r2SCAN meta-GGA gives the (100) surface plane of cubic Sr8Al7 (space group No. 198) (outermost layer Sr, subsurface Sr and 2 Sr) an E_vac − EF of 2.43 eV.